Relaxed structures from a DFT study of these cases:
- N on O's site with added H near the interface of amorphous HfO2 on amorphous In3GaZn2O8
- N on O's site near the interface of amorphous HfO2 on amorphous In3GaZn2O8

They can include metastable forms and reference structures, such as a clean host or a free molecule. Learned potentials proposed many of the starting structures, and made any amorphous part.

A periodic cell (Ga10HHf40In30NO159Zn20, charge +4, net moment 2 μB), relaxed in r2SCAN:
261
Lattice="11 0 0 0 11 0 0 0 26.6804" pbc="T T T"
O 4.304 5.774 0.343
In 1.7 9.297 0.284
O 5.063 0.009 0.514
Ga 0.817 4.115 0.747
O 3.451 8.294 0.747
O 10.49 5.425 0.899
In 9.614 1.855 0.971
Zn 5.071 1.89 1.059
O 0.378 7.823 1.136
O 6.965 5.326 1.443
Zn 6.894 7.434 1.434
O 7.408 9.665 1.486
O 8.842 7.365 1.606
In 9.62 9.415 1.817
O 0.553 2.646 1.905
O 0.711 10.24 1.939
In 1.864 0.991 2.035
O 1.92 5.058 2.017
In 4.846 9.532 1.995
In 3.654 6.519 2.146
Zn 7.224 0.422 2.288
In 8.861 5.279 2.32
O 3.56 2.201 2.378
Ga 0.726 6.487 2.401
O 9.234 0.424 2.498
Zn 5.911 4.12 2.476
O 6.372 2.265 2.552
O 9.115 3.218 2.763
O 5.381 7.628 2.777
O 3.145 10.457 2.978
Zn 3.012 3.804 3.307
O 2.108 7.345 3.322
O 4.585 5.028 3.503
O 5.819 10.711 3.563
O 10.521 5.892 3.661
In 1.579 9.268 3.743
Zn 4.332 0.943 3.762
In 10.976 3.465 3.945
O 10.305 9.113 3.916
Zn 7.755 2.408 3.958
O 0.725 1.337 4.225
O 7.914 5.632 4.237
In 10.008 0.161 4.531
In 5.825 6.58 4.646
In 9.277 7.387 4.657
O 1.864 3.851 4.869
O 7.322 8.092 4.908
O 8.063 0.691 4.973
In 6.702 9.952 5.331
O 3.609 1.491 5.419
O 7.111 3.08 5.679
O 9.833 3.683 5.662
O 3.919 6.907 5.72
Ga 8.128 4.654 5.841
O 1.933 9.23 5.809
In 1.622 1.478 6.151
In 2.674 5.271 6.172
O 6.342 5.484 6.348
O 4.794 9.775 6.346
O 10.803 0.139 6.527
O 9.967 7.972 6.531
Ga 3.468 8.479 6.523
Zn 5.531 3.568 6.749
Ga 4.329 0.514 6.798
Zn 0.356 9.241 6.927
In 7.689 1.431 6.981
O 7.525 10.358 7.224
O 3.855 4.15 7.436
O 5.629 1.59 7.484
O 8.836 5.361 7.455
O 1.094 5.556 7.452
In 10.616 4.027 7.652
O 2.811 0.535 7.821
Ga 9.207 7.113 7.911
O 0.926 2.368 7.952
O 9.137 2.315 8.133
Zn 6.573 6.056 8.127
O 3.075 8.142 8.36
In 10.46 0.618 8.572
O 6.482 4.075 8.748
O 7.617 7.623 8.751
O 0.625 9.741 8.858
Zn 1.388 6.569 9.022
In 7.122 9.784 9.145
O 10.431 7.037 9.282
In 2.716 10.053 9.292
Zn 2.248 2.121 9.37
In 4.502 4.457 9.396
Zn 5.438 1.295 9.483
O 7.303 1.017 9.745
In 8.158 3.407 9.721
O 4.912 10.34 9.697
O 10.193 4.276 9.8
O 5.461 6.411 9.848
O 9.191 10.01 9.779
O 4.134 2.545 10.068
O 2.885 5.533 10.23
In 3.738 7.458 10.311
Ga 10.633 8.777 10.257
O 10.573 1.189 10.551
O 2.388 0.486 10.717
O 1.426 7.738 10.683
Ga 9.949 5.899 10.825
In 7.224 7.121 10.904
O 1.776 3.01 11.19
O 8.121 5.276 11.164
O 6.675 9.069 11.198
In 8.65 0.565 11.263
O 9.31 7.649 11.391
In 10.749 3.026 11.625
Ga 5.129 10.039 11.638
O 8.622 2.709 11.669
O 3.614 8.884 11.78
Zn 0.861 0.329 11.885
In 3.51 1.829 12.019
In 2.292 4.795 12.102
O 0.056 9.582 12.05
O 0.045 5.186 12.204
O 5.398 0.847 12.277
In 1.583 8.195 12.755
H 6.232 2.684 12.89
Zn 8.143 4.192 12.855
O 5.751 6.288 12.916
O 3.873 3.616 13.12
In 9.363 8.822 13.149
O 8.265 10.768 13.13
O 10.867 1.469 13.21
N 6.229 5.255 13.414
O 2.513 0.758 13.571
O 2.381 6.316 13.583
O 5.272 9.822 13.639
O 6.774 2.681 13.697
O 10.851 7.471 13.919
O 1.278 3.742 14.083
O 7.863 7.809 14.073
Zn 6.032 8.117 14.08
Hf 6.262 0.54 14.274
O 9.301 4.497 14.348
Hf 0.117 5.548 14.369
Zn 3.429 10.207 14.35
Zn 9.472 0.701 14.539
Ga 3.001 3.786 14.757
O 2.288 8.689 14.764
Hf 1.042 1.467 14.891
Hf 5.991 3.917 15.292
O 0.121 10.654 15.317
O 5.007 2.028 15.443
O 7.841 0.359 15.523
Zn 8.421 6.793 15.532
Hf 3.104 6.907 15.514
O 4.187 4.952 15.567
O 4.922 7.792 15.63
O 10.342 2.241 15.748
O 1.522 5.673 16.022
O 5.447 10.614 16.03
O 2.441 2.611 16.146
O 7.048 5.419 16.108
O 10.026 5.923 16.208
O 2.611 10.986 16.163
O 7.447 2.833 16.32
Hf 9.244 3.841 16.382
Hf 1.145 9.592 16.697
Hf 4.175 0.943 16.953
O 7.524 7.858 17.032
Hf 5.718 8.885 17.185
O 2.339 7.84 17.286
Hf 7.744 1.017 17.398
O 10.615 8.249 17.405
O 10.973 4.093 17.655
Hf 0.512 6.394 17.712
O 9.333 10.688 17.757
Hf 1.829 3.393 17.939
O 8.503 4.664 18.148
Hf 6.957 5.933 18.123
O 5.889 1.307 18.294
O 9.178 2.117 18.291
O 5.614 4.515 18.442
O 5.138 7.418 18.403
Hf 8.869 8.789 18.404
O 4.291 10.035 18.383
O 1.157 10.613 18.444
O 7.05 9.985 18.466
O 3.4 2.099 18.567
O 2.067 5.176 18.771
O 0.895 2.064 19.096
Hf 10.4 0.553 19.27
Hf 3.476 8.182 19.425
Hf 9.88 3.711 19.498
O 10.552 5.908 19.507
O 8.125 7.135 19.454
Hf 5.218 2.959 19.564
O 1.4 7.74 19.752
O 9.893 9.451 20.037
Hf 5.805 10.663 20.032
Hf 2.431 0.73 20.054
O 6.847 2.621 20.533
O 4.463 1.075 20.663
O 9.778 1.961 20.721
O 8.555 4.587 20.703
Hf 1.411 5.809 20.7
O 3.53 6.598 20.669
O 2.632 9.769 20.72
O 4.958 9.04 20.838
O 0.584 0.205 20.996
O 0.392 4.003 21.004
Hf 9.16 6.424 21.133
O 4.307 3.779 21.158
Hf 0.618 9.098 21.221
O 7.25 10.692 21.329
O 2.259 1.967 21.668
O 0.001 7.013 21.879
Hf 0.266 2.16 22.114
Hf 7.441 3.611 22.128
O 7.961 7.7 22.104
Hf 4.3 5.579 22.301
O 6.321 5.319 22.364
O 2.158 5.662 22.564
Hf 3.823 9.185 22.62
Hf 4.1 2.196 22.685
Hf 8.154 9.616 22.677
O 1.899 8.596 22.816
O 10.165 9.45 22.808
O 4.172 0.078 23.095
O 8.744 5.373 23.073
O 6.136 2.421 23.262
O 8.868 2.655 23.301
O 4.745 7.446 23.267
O 3.959 4.084 23.639
O 0.565 0.709 23.729
O 0.412 3.288 23.809
Hf 7.191 6.675 23.83
Hf 1.288 6.915 23.875
O 7.221 8.73 24.262
O 8.579 10.987 24.259
O 3.174 1.859 24.549
Hf 9.701 4.231 24.558
Hf 7.477 1.752 24.725
Hf 10.462 10.284 24.718
O 6.094 0.242 24.927
O 10.86 5.949 24.902
O 3.682 9.243 24.856
O 5.685 5.834 24.986
O 2.762 6.346 25.052
Hf 4.092 0.154 25.279
Hf 1.145 1.92 25.288
O 0.549 8.538 25.253
O 8.002 3.576 25.49
O 8.34 6.35 25.499
Hf 3.839 4.344 25.623
Hf 4.43 7.432 25.639
Hf 7.238 9.935 26.102
O 10.822 0.588 26.22
O 10.564 3.147 26.191
O 9.25 9.192 26.225
O 5.283 3.161 26.327
O 2.14 3.543 26.279
Zn 6.727 4.756 26.309
Hf 9.983 7.158 26.371
O 2.366 0.357 26.522
O 6.024 8.306 26.551
O 7.895 1.009 26.666

A periodic cell (Ga10HHf40In30NO159Zn20, charge +4, net moment 2 μB), relaxed in r2SCAN:
261
Lattice="11 0 0 0 11 0 0 0 26.6804" pbc="T T T"
O 4.32 5.746 0.336
In 1.719 9.282 0.295
O 5.078 10.998 0.516
Ga 0.84 4.102 0.746
O 3.473 8.275 0.738
O 10.504 5.407 0.898
In 9.634 1.845 0.973
Zn 5.072 1.883 1.061
O 0.397 7.808 1.143
O 6.974 5.315 1.439
Zn 6.908 7.419 1.427
O 7.418 9.649 1.48
O 8.857 7.355 1.6
In 9.629 9.405 1.82
O 0.562 2.639 1.906
O 0.719 10.23 1.939
O 1.932 5.049 2.018
In 4.855 9.523 1.996
In 1.864 0.982 2.052
In 3.661 6.502 2.135
Zn 7.231 0.415 2.275
In 8.869 5.277 2.32
O 3.562 2.193 2.377
Ga 0.736 6.474 2.41
O 9.238 0.415 2.499
O 6.382 2.262 2.538
Zn 5.919 4.118 2.483
O 9.119 3.214 2.757
O 5.388 7.618 2.764
O 3.15 10.442 2.976
Zn 3.017 3.792 3.321
O 2.123 7.335 3.324
O 4.586 5.022 3.502
O 5.826 10.708 3.554
O 10.524 5.89 3.666
In 1.578 9.256 3.746
Zn 4.335 0.93 3.761
In 10.963 3.464 3.948
O 10.303 9.109 3.913
Zn 7.756 2.402 3.952
O 0.716 1.338 4.221
O 7.908 5.649 4.224
In 10.002 0.159 4.537
In 5.81 6.597 4.643
In 9.27 7.39 4.665
O 1.848 3.853 4.868
O 7.312 8.102 4.92
O 8.059 0.701 4.979
In 6.697 9.965 5.336
O 3.595 1.506 5.399
O 7.085 3.095 5.654
O 9.807 3.695 5.658
O 3.902 6.926 5.724
Ga 8.103 4.667 5.827
O 1.914 9.233 5.808
In 1.609 1.521 6.147
In 2.628 5.305 6.159
O 6.316 5.491 6.331
O 4.777 9.797 6.34
O 10.793 0.165 6.528
O 9.944 8.021 6.532
Ga 3.454 8.499 6.529
Zn 5.493 3.588 6.71
Ga 4.305 0.535 6.789
Zn 0.349 9.272 6.939
In 7.654 1.465 6.985
O 7.491 10.392 7.23
O 3.81 4.158 7.395
O 8.809 5.416 7.422
O 1.046 5.589 7.438
O 5.592 1.627 7.471
In 10.559 4.059 7.66
O 2.78 0.565 7.802
O 0.889 2.408 7.941
Ga 9.167 7.165 7.904
O 9.096 2.361 8.133
Zn 6.56 6.08 8.106
O 3.04 8.187 8.361
In 10.416 0.655 8.557
O 6.447 4.107 8.725
O 7.573 7.659 8.742
O 0.597 9.774 8.872
Zn 1.343 6.617 8.999
In 7.066 9.812 9.142
In 4.465 4.508 9.341
O 10.382 7.071 9.286
In 2.693 10.101 9.289
Zn 2.188 2.188 9.367
Zn 5.393 1.356 9.475
O 7.264 1.09 9.71
O 4.878 10.408 9.692
In 8.082 3.421 9.761
O 10.112 4.304 9.804
O 5.402 6.459 9.793
O 9.148 10.05 9.75
O 4.08 2.609 10.055
O 2.846 5.571 10.168
Ga 10.578 8.806 10.245
In 3.699 7.504 10.321
O 10.508 1.255 10.528
O 2.335 0.547 10.697
O 1.407 7.739 10.687
Ga 9.821 5.927 10.814
In 7.136 7.146 10.911
In 8.588 0.601 11.228
O 1.713 3.059 11.197
O 8.027 5.288 11.182
O 6.625 9.126 11.198
O 9.229 7.691 11.381
In 10.659 3.077 11.643
O 8.544 2.727 11.727
Ga 5.102 10.125 11.657
Zn 0.789 0.37 11.82
O 3.57 8.976 11.756
In 3.475 1.867 11.981
In 2.126 4.913 12.002
O 0.03 9.609 12.02
O 5.381 0.946 12.245
O 10.959 5.26 12.168
In 1.556 8.246 12.741
O 5.708 6.589 12.77
Zn 7.83 4.092 12.958
O 3.733 3.733 13.122
H 4.633 4.12 13.117
In 9.321 8.869 13.128
O 8.286 10.797 13.082
O 10.861 1.503 13.175
N 6.01 5.452 13.224
O 2.407 6.369 13.518
O 2.518 0.867 13.577
O 5.215 9.989 13.675
O 10.816 7.516 13.908
O 6.608 2.892 14.023
O 1.205 3.815 13.952
Zn 6.024 8.3 14.044
O 7.843 7.933 14.154
Hf 6.233 0.795 14.275
O 9.227 4.562 14.313
Hf 0.016 5.579 14.315
Zn 3.387 10.291 14.332
Zn 9.466 0.768 14.452
O 2.266 8.739 14.74
Hf 1.025 1.535 14.856
Ga 2.753 4.092 14.89
O 0.163 10.726 15.333
O 7.867 0.482 15.445
O 4.181 5.023 15.541
Zn 8.418 6.747 15.453
Hf 3.124 6.987 15.471
O 4.946 1.914 15.623
O 4.947 7.818 15.608
O 10.298 2.304 15.675
Hf 5.929 3.786 15.716
O 1.557 5.633 15.91
O 2.276 2.737 16.111
O 7.183 5.327 16.111
O 5.684 10.554 16.146
O 10.044 5.908 16.211
O 2.684 10.942 16.189
Hf 9.213 3.855 16.365
O 7.484 2.758 16.576
Hf 1.139 9.594 16.683
Hf 4.283 0.685 17.082
O 7.582 7.724 17.068
O 2.353 7.8 17.246
Hf 5.815 8.777 17.192
Hf 7.797 0.889 17.394
O 10.674 8.193 17.407
O 10.988 4.044 17.646
Hf 0.552 6.326 17.673
O 9.394 10.572 17.738
Hf 1.844 3.319 17.978
O 5.638 4.282 18.097
Hf 6.995 5.86 18.119
O 8.537 4.604 18.21
O 5.976 1.17 18.414
O 9.235 1.976 18.351
O 5.197 7.287 18.402
Hf 8.933 8.684 18.43
O 4.361 9.911 18.388
O 3.429 1.997 18.536
O 7.125 9.847 18.534
O 1.198 10.569 18.453
O 2.103 5.139 18.73
O 0.909 1.998 19.13
Hf 10.425 0.473 19.293
Hf 3.542 8.114 19.438
Hf 5.259 2.894 19.523
Hf 9.921 3.622 19.497
O 10.609 5.901 19.489
O 8.139 7.044 19.478
O 1.483 7.71 19.772
Hf 2.463 0.685 20.075
O 9.932 9.373 20.062
Hf 5.881 10.598 20.061
O 6.898 2.705 20.49
O 3.59 6.515 20.645
O 4.522 1.044 20.655
Hf 1.458 5.764 20.68
O 2.698 9.732 20.727
O 9.82 1.898 20.762
O 8.675 4.531 20.754
O 5.01 8.971 20.851
O 0.63 0.146 21.016
O 0.461 3.954 20.97
O 4.355 3.753 21.106
Hf 9.215 6.385 21.138
Hf 0.679 9.049 21.233
O 7.309 10.696 21.358
O 2.305 1.931 21.671
O 0.054 6.971 21.881
Hf 0.311 2.124 22.125
Hf 7.487 3.605 22.14
O 8.016 7.67 22.108
O 6.362 5.304 22.344
Hf 4.34 5.543 22.298
O 2.199 5.635 22.549
Hf 3.87 9.156 22.632
Hf 4.149 2.16 22.672
Hf 8.214 9.583 22.682
O 1.949 8.561 22.825
O 10.221 9.411 22.824
O 4.217 0.054 23.089
O 8.767 5.349 23.094
O 6.182 2.387 23.24
O 8.907 2.631 23.316
O 4.785 7.41 23.266
O 4 4.043 23.617
O 0.607 0.685 23.736
O 0.45 3.268 23.807
Hf 7.219 6.657 23.833
Hf 1.317 6.877 23.867
O 7.26 8.712 24.254
O 8.62 10.961 24.26
O 3.213 1.835 24.542
Hf 9.735 4.202 24.566
Hf 7.514 1.726 24.723
Hf 10.501 10.26 24.729
O 3.726 9.219 24.849
O 6.127 0.22 24.928
O 10.888 5.925 24.904
O 5.71 5.798 24.979
O 2.797 6.308 25.033
Hf 4.124 0.133 25.282
Hf 1.181 1.897 25.296
O 0.585 8.511 25.257
O 8.03 3.551 25.495
O 8.361 6.343 25.504
Hf 3.867 4.316 25.608
Hf 4.456 7.402 25.637
Hf 7.27 9.912 26.097
O 10.852 0.572 26.225
O 10.596 3.126 26.19
O 9.281 9.176 26.228
O 5.307 3.135 26.314
O 2.169 3.524 26.282
Zn 6.75 4.727 26.311
Hf 10.01 7.138 26.373
O 2.391 0.336 26.515
O 6.053 8.281 26.531
O 7.926 0.986 26.662

A periodic cell (Ga10HHf40In30NO159Zn20, charge +4, net moment 2 μB), relaxed in r2SCAN:
261
Lattice="11 0 0 0 11 0 0 0 26.6804" pbc="T T T"
O 4.306 5.768 0.336
In 1.704 9.298 0.287
O 5.066 0.008 0.514
Ga 0.824 4.115 0.746
O 3.458 8.293 0.74
O 10.493 5.421 0.895
In 9.619 1.856 0.975
Zn 5.074 1.891 1.065
O 0.384 7.822 1.136
O 6.968 5.329 1.444
Zn 6.901 7.437 1.431
O 7.409 9.663 1.48
O 8.849 7.366 1.605
In 9.623 9.415 1.821
O 0.557 2.648 1.904
O 0.715 10.24 1.939
O 1.924 5.057 2.017
In 4.848 9.534 1.997
In 1.864 0.992 2.051
In 3.658 6.516 2.14
Zn 7.228 0.421 2.29
In 8.865 5.279 2.321
O 3.564 2.199 2.384
Ga 0.731 6.487 2.402
O 9.236 0.423 2.501
Zn 5.921 4.12 2.483
O 6.382 2.267 2.551
O 9.117 3.217 2.764
O 5.383 7.628 2.767
O 3.147 10.455 2.981
Zn 3.019 3.803 3.314
O 2.116 7.346 3.318
O 4.589 5.029 3.499
O 5.824 10.713 3.56
O 10.525 5.894 3.66
In 1.579 9.266 3.746
Zn 4.334 0.938 3.773
In 10.979 3.467 3.944
O 10.307 9.116 3.916
Zn 7.759 2.403 3.969
O 0.732 1.339 4.224
O 7.917 5.632 4.235
In 10.011 0.166 4.537
In 5.824 6.587 4.641
In 9.277 7.389 4.658
O 1.867 3.854 4.873
O 7.322 8.097 4.894
O 8.067 0.694 4.985
In 6.704 9.956 5.331
O 3.618 1.497 5.426
O 7.113 3.075 5.689
O 9.836 3.69 5.658
O 3.921 6.919 5.719
Ga 8.124 4.652 5.84
O 1.925 9.227 5.808
In 1.631 1.498 6.155
In 2.673 5.287 6.17
O 6.336 5.486 6.335
O 4.789 9.785 6.338
O 10.815 0.151 6.525
O 9.956 7.985 6.532
Ga 3.465 8.49 6.525
Ga 4.328 0.518 6.815
Zn 5.527 3.566 6.75
Zn 0.354 9.247 6.933
In 7.676 1.425 7.011
O 7.518 10.349 7.223
O 3.848 4.158 7.43
O 8.832 5.365 7.45
O 1.088 5.576 7.443
O 5.617 1.602 7.503
In 10.62 4.039 7.644
O 2.802 0.544 7.826
Ga 9.184 7.123 7.904
O 0.94 2.387 7.963
O 9.141 2.332 8.131
Zn 6.552 6.07 8.109
O 3.06 8.163 8.356
In 10.474 0.641 8.559
O 6.474 4.088 8.729
O 7.596 7.625 8.748
O 0.619 9.758 8.86
Zn 1.354 6.571 9.025
In 7.1 9.779 9.146
O 10.397 7.051 9.28
In 2.705 10.073 9.309
Zn 2.254 2.127 9.4
In 4.493 4.471 9.387
Zn 5.434 1.307 9.522
O 7.299 0.997 9.7
In 8.161 3.46 9.7
O 4.903 10.34 9.668
O 10.208 4.303 9.791
O 5.444 6.411 9.826
O 9.179 10.016 9.773
O 4.14 2.576 10.095
O 2.87 5.547 10.23
Ga 10.61 8.789 10.246
In 3.729 7.465 10.283
O 10.605 1.202 10.534
O 2.425 0.518 10.745
O 1.381 7.747 10.664
Ga 9.922 5.914 10.832
In 7.198 7.101 10.911
In 8.656 0.588 11.219
O 1.802 3.036 11.233
O 8.11 5.261 11.168
O 6.624 9.043 11.197
O 9.28 7.661 11.4
O 8.651 2.703 11.61
In 10.758 3.054 11.599
Ga 5.088 10.046 11.616
O 3.559 8.906 11.73
Zn 0.877 0.356 11.877
O 0.029 9.618 12.044
In 3.563 1.91 12.073
In 2.296 4.836 12.117
O 5.388 0.838 12.211
O 0.047 5.219 12.19
In 1.556 8.224 12.709
Zn 8.013 4.043 12.854
O 5.769 6.305 12.9
In 9.344 8.847 13.145
O 8.22 10.806 13.089
O 10.851 1.493 13.193
O 3.847 3.703 13.269
N 6.219 5.268 13.432
O 2.51 0.844 13.591
O 2.434 6.38 13.556
O 5.227 9.854 13.616
O 6.895 2.594 13.793
O 10.847 7.491 13.905
Zn 5.999 8.152 14.019
O 1.218 3.786 14.067
O 7.842 7.891 14.114
Hf 6.345 0.592 14.163
O 9.252 4.529 14.32
Hf 0.053 5.553 14.336
Zn 3.432 10.301 14.344
Zn 9.441 0.776 14.5
O 2.237 8.797 14.713
Ga 2.894 3.875 14.838
Hf 1.008 1.511 14.879
Hf 6.109 3.698 15.214
O 0.106 10.715 15.329
O 7.872 0.33 15.514
O 4.987 2.005 15.489
Zn 8.375 6.736 15.469
Hf 3.016 7.093 15.457
O 4.897 7.779 15.593
O 10.294 2.284 15.719
O 4.216 4.938 15.753
O 1.548 5.703 15.959
O 5.514 10.583 16.031
O 7.125 5.303 16.095
O 2.348 2.675 16.163
O 10.017 5.918 16.209
O 2.614 10.994 16.197
O 7.461 2.772 16.424
Hf 9.212 3.866 16.382
H 4.305 4.893 16.735
Hf 1.085 9.647 16.724
Hf 4.234 0.844 16.984
O 7.516 7.777 17.034
O 2.295 7.897 17.246
Hf 5.742 8.844 17.153
Hf 7.772 0.94 17.394
O 10.611 8.226 17.407
O 10.96 4.076 17.651
Hf 0.511 6.373 17.681
O 9.37 10.624 17.768
Hf 1.801 3.346 17.991
Hf 6.948 5.876 18.083
O 8.482 4.61 18.197
O 5.921 1.254 18.337
O 9.19 2.041 18.338
O 5.503 4.482 18.309
O 5.117 7.376 18.363
Hf 8.868 8.728 18.412
O 4.319 10.003 18.367
O 7.069 9.926 18.459
O 1.147 10.608 18.482
O 3.395 2.05 18.558
O 2.08 5.167 18.73
O 0.87 2.032 19.14
Hf 10.378 0.513 19.318
O 8.103 7.079 19.448
Hf 3.504 8.17 19.432
Hf 5.214 2.945 19.543
Hf 9.883 3.667 19.507
O 10.567 5.911 19.489
O 1.434 7.735 19.752
Hf 5.824 10.645 20.02
Hf 2.432 0.714 20.069
O 9.884 9.392 20.059
O 6.858 2.699 20.5
O 4.486 1.069 20.657
O 8.619 4.569 20.744
Hf 1.426 5.8 20.682
O 3.551 6.57 20.65
O 2.652 9.763 20.725
O 9.777 1.943 20.765
O 4.971 9.02 20.829
O 0.586 0.176 21.024
O 0.429 3.986 20.975
O 4.308 3.771 21.136
Hf 9.172 6.422 21.123
Hf 0.634 9.075 21.227
O 7.278 10.695 21.306
O 2.272 1.95 21.674
O 0.017 6.999 21.871
Hf 0.282 2.154 22.128
Hf 7.453 3.623 22.137
O 7.972 7.698 22.096
Hf 4.308 5.572 22.296
O 6.329 5.322 22.35
O 2.167 5.659 22.549
Hf 3.836 9.18 22.624
Hf 4.117 2.187 22.68
Hf 8.174 9.613 22.666
O 1.914 8.585 22.817
O 10.181 9.434 22.818
O 4.188 0.074 23.091
O 8.742 5.376 23.088
O 6.151 2.412 23.248
O 8.876 2.659 23.316
O 4.758 7.44 23.259
O 3.972 4.074 23.627
O 0.576 0.708 23.736
O 0.423 3.29 23.809
Hf 7.196 6.68 23.829
Hf 1.294 6.903 23.87
O 7.235 8.736 24.249
O 8.59 10.988 24.25
O 3.187 1.855 24.546
Hf 9.706 4.228 24.565
Hf 7.487 1.751 24.728
Hf 10.469 10.28 24.723
O 3.696 9.24 24.849
O 6.103 0.242 24.927
O 10.866 5.947 24.902
O 5.69 5.826 24.979
O 2.773 6.336 25.037
Hf 4.101 0.152 25.281
Hf 1.155 1.914 25.297
O 0.56 8.534 25.253
O 8.008 3.575 25.501
O 8.341 6.36 25.503
Hf 3.849 4.335 25.615
Hf 4.436 7.426 25.638
Hf 7.247 9.933 26.098
O 10.831 0.584 26.225
O 10.573 3.141 26.191
O 9.257 9.193 26.223
O 5.29 3.153 26.322
O 2.148 3.543 26.278
Zn 6.732 4.758 26.311
Hf 9.989 7.157 26.372
O 2.373 0.356 26.519
O 6.036 8.299 26.534
O 7.907 1.004 26.662
